Compound & Case & Method & Remark & Removal energy (at the easiest site found, with any ligands taken from the surface) [eV] \\
\hline
Si(110), with one H on each top Si atom, after replacing 2.4 H per nm² by F & removal of one surface atom as SiF2(g), 1.25 nm² cell & HSE06//r2SCAN+rVV10 & not checked against measurements; an upper bound & 4.49 \\
F-containing amorphous Al$_2$O$_3$ (restructured, HF uptake of 5.4 molecules nm⁻²) & removal of one surface atom as AlF3(g), surface area of 1.11 nm² per cell & HSE06//r2SCAN+rVV10 & not checked against measurements; a rebuilt layer, which a real surface needn't reach; an upper bound; one patch of a glass that a learned potential made & 2.96 \\
originally adsorbate-free NiSi(010) (space group setting Pnma, shortest cell edge b) after an uptake of 10.6 F atoms/nm² & removal of one surface atom as NiF2(g), surface area of 1.13 nm² per cell & RPBE//r2SCAN+rVV10 & not checked against measurements; a rebuilt layer, which a real surface needn't reach; an upper bound; the starting surface has a lower form & 4.24 \\
initially bare Mo(110), after adsorbing 10.7 Cl per nm² & removal of one surface atom as MoCl5(g), 0.84 nm² cell & RPBE//r2SCAN+rVV10 & not checked against measurements; an upper bound & 3.73 \\
surface obtained from bare rutile TiO$_2$(110) by removing 3.5 O per nm² and incorporating 2 Br for every O lost & removal of one surface atom as TiBr4(g), surface area of 1.15 nm² per cell & r2SCAN+rVV10 & not checked against measurements; an upper bound; sensitive to the slab's thickness & 2.72 \\
OH-terminated a-SiO$_2$ with 2.8 HF/nm² adsorbed (rearranged structure) & removal of one surface atom as SiF4(g), surface area of 1.45 nm² per cell & rev-vdW-DF2//r2SCAN+rVV10 & not checked against measurements; a rebuilt layer, which a real surface needn't reach; an upper bound; one patch of a glass that a learned potential made & 9.78 \\
rearranged form of bare β-Si3N4(0001), after replacing 1.3 N per nm² by 3 F each & removal of one surface atom as SiF4(g), 1.50 nm² cell & r2SCAN+rVV10 & not checked against measurements; a rebuilt layer, which a real surface needn't reach; an upper bound & 10.00 \\
silver (100) surface, bare before adsorption, with 9.0 × 10¹⁴ Br atoms/cm² adsorbed & removal of one surface atom as Ag(g), surface area of 1.33 nm² per cell & rev-vdW-DF2//r2SCAN+rVV10 & not checked against measurements; a rebuilt layer, which a real surface needn't reach; an upper bound & 3.45 \\
rearranged form of bare β-Ga2O3(010), after adsorbing 2.9 HCl per nm² & removal of one surface atom as H2O(g), 1.37 nm² cell & RPBE//r2SCAN+rVV10 & not checked against measurements; an upper bound & 1.53 \\
ruthenium (0001) surface, bare before adsorption, with 7.9 × 10¹⁴ Cl atoms/cm² adsorbed & removal of one surface atom as RuCl3(g), surface area of 0.76 nm² per cell & RPBE//r2SCAN+rVV10 & not checked against measurements; an upper bound & 4.59 \\
tungsten (110) surface, bare before adsorption, with 14.2 × 10¹⁴ O atoms/cm² adsorbed & removal of one surface atom as WO3(g), surface area of 0.85 nm² per cell & rev-vdW-DF2//r2SCAN+rVV10 & not checked against measurements; an upper bound & 8.97 \\
Ge(100)-p(2×2) + 4.7 H/nm², adsorbed on the bare buckled-dimer surface & removal of one surface atom as GeH4(g), surface area of 1.28 nm² per cell & RPBE//r2SCAN+rVV10 & not checked against measurements; an upper bound & 2.88 \\
(2×1)-reconstructed Si$_{0.5}$Ge$_{0.5}$(100) surface with every dimer atom capped by a single H, after adsorbing 3.3 × 10¹⁴ O atoms/cm² & removal of one surface atom as SiH(g), surface area of 1.23 nm² per cell & HSE06//r2SCAN+rVV10 & not checked against measurements; a rebuilt layer, which a real surface needn't reach; an upper bound; one random arrangement of the alloy & 6.43 \\
hydroxylated monoclinic ZrO2(-111), with 4.5 bridging OH per nm², after adsorbing 0.8 HF per nm² & removal of one surface atom as H2O(g), 1.33 nm² cell & r2SCAN+rVV10 & not checked against measurements; a rebuilt layer, which a real surface needn't reach; an upper bound & 1.25 \\
initially bare MgO(100), after replacing 0.7 O per nm² by 2 Br each & removal of one surface atom as MgBr2(g), 1.41 nm² cell & RPBE//r2SCAN+rVV10 & not checked against measurements; an upper bound & 4.04 \\
4H-SiC(0001), with one H on each top Si atom, after adsorbing 3.1 HCl per nm² & removal of one surface atom as SiH2Cl(g), surface area of 0.98 nm² per cell & RPBE//r2SCAN+rVV10 & not checked against measurements; a rebuilt layer, which a real surface needn't reach; an upper bound; on the hexagonally stacked one of this polytype's two terraces & 2.14 \\